Within DFT (PBEsol), the point defect Ce_Sr in tetragonal SrCuO2 (substitution level 1/8) (remark: doubtful) is found to have a ΔE_sub of -3.27 eV. Within N12, the point defect Ga_Sn (site 1 of 3) in monoclinic Sn3GeSi6 (#8) (substitution level 1/9) is found to have a ΔE_sub of -0.06 eV. Within DFT (LDA), the point defect Hg_In in monoclinic InGaAlN3 (#9) (substitution level 1/6) (remark: doubtful: it includes the strain energy of another functional's geometry) is found to have a ΔE_sub of 3.47 eV. Y substituting for Lu in scheelite-type LuVO4 (I41/a) (1 in 4) was studied in DFT (r2SCAN), where its ΔE_sub equals -0.25 eV. Cu substituting for Pb in PbCd3SSe3 (Pmm2) (1 in 4) was studied in hybrid DFT (HSE06) (remark: doubtful: it includes the strain energy of another functional's geometry), where its ΔE_sub equals 0.54 eV. The point defect Bi_Se in orthorhombic BaAg2GeSe4 (#23) (substitution level 1/16) was studied in DFT (r2SCAN), where its ΔE_sub equals 2.19 eV. Within DFT (PBEsol), the point defect In_Ag in tetragonal Pd2AgSe4 (#141) (substitution level 1/4) is found to have a ΔE_sub of -0.51 eV. Within DFT (r2SCAN), the point defect Sb_Mo (site 1 of 2) in monoclinic TaWMo2Se8 (#8) (substitution level 1/4) (remark: doubtful: it includes the strain energy of another functional's geometry) is found to have a ΔE_sub of 4.42 eV. Within DFT (r2SCAN), Fe substituting for Sn in Ca6SnO8 (Fm-3m) (1 in 4) is found to have a ΔE_sub of 2.38 eV. Zr substituting for Ga in spinel ZnGa2O4 (Fd-3m) (1 in 8) was studied in GAM, where its ΔE_sub equals -1.16 eV. The point defect Al_Ga in cubic Ti6ZnGa (#200) (substitution level 1/4) was studied in r²SCAN+SOC, where its ΔE_sub equals 0.46 eV. Fe substituting for Cu in CuCr2Te4 (I41/amd) (1 in 4) was studied in DFT (r2SCAN), where its ΔE_sub equals 0.55 eV. Within DFT (r2SCAN), the point defect Pt_Co (next to 4 Co, 4 Ru and 4 Ta) in tetragonal Ta2Ru3Co3 (#115) (substitution level 1/12) is found to have a ΔE_sub of -1.22 eV. Within DFT (r2SCAN), the point defect Fe_In in hexagonal InN (substitution level 1/18) is found to have a ΔE_sub of 0.60 eV. Within DFT (LDA), the point defect Ta_Nb in trigonal Ti2NbAl3 (#164) (substitution level 1/6) (remark: doubtful: it includes the strain energy of another functional's geometry) is found to have a ΔE_sub of 0.16 eV. Within hybrid DFT (HSE06), the point defect Zr_Ag in L12 Pt3Ag (#221) (substitution level 1/8) is found to have a ΔE_sub of -5.12 eV.